Computed values

formula; space group; system; functional; mean atomic volume [A^3/atom]
Mg4Zn3O7; #160; -1.5% isotropic strain within the (11-20) plane; rigid-ion Morse (force field); 9